First-principles data

r2SCAN + spin-orbit coupling gives ordered CdTe₀.₂₅Se₀.₇₅ in No. 215 a valence-band split-off energy of 0.50 eV, a valence-band spin splitting of 0.00 meV and a conduction-band spin splitting Δ_c of 0.00 meV.

r2SCAN + spin-orbit coupling gives AgGaI₄ in No. 82 a valence-band split-off energy of 0.79 eV, a valence-band spin splitting of 0.00 meV, a spin-splitting parameter α of the valence band of 0.12 eV Å, a conduction-band spin splitting Δ_c of 3 meV and a spin-splitting coefficient α for conduction electrons of 0.12 eV Å.